With GGA-PBEsol, we obtain for Ti at the (11-22)[1-100] symmetric tilt grain boundary in hcp Ru (one solute atom per 0.95 nm²) (remark: the same calculation in r2SCAN missed its lab check) an energy change on moving the solute from a substitutional site in bulk Ru to the most stable segregation site of -0.30 eV.

Calculations on Ti at the Ru(0001)/TiN(111) coincidence interface with N-terminated TiN (interfacial solute density of one atom per 1.01 nm², 16:13 surface cells in coincidence at 13.9°, TiN side strained by 0.3% and 0.3%) with r²SCAN (remark: not checked against measurements; an idealized interface, with no sites tried inside the TiN) yield an energy change on moving the solute from a substitutional site in bulk Ru to the most stable segregation site of -2.16 eV.

Calculations on Mo at the coincidence interface of Ru(0001) with β-Si3N4(0001) (one solute atom per 1.58 nm², matched at 25:3 surface cells, rotated by 30°, Si3N4 strained by 2.6% and 2.6%) with GGA-PBEsol (remark: not checked against measurements; an idealized interface, with no sites tried inside the Si3N4) yield an energy change on moving the solute from a substitutional site in bulk Ru to the most stable segregation site of -0.51 eV.

With r²SCAN, we obtain for Ta at the coincidence interface of Ru(0001) with bcc Ta(110) (substituting on the most compressed Ru site, one solute atom per 0.76 nm², matched at 6:5 surface cells, rotated by 19.5°, Ta strained by 0.2% and -1.8%) (remark: not checked against measurements; an idealized interface, with no sites tried inside the Ta) an energy of the segregated solute minus that of the solute on a substitutional site in bulk Ru of 0.04 eV.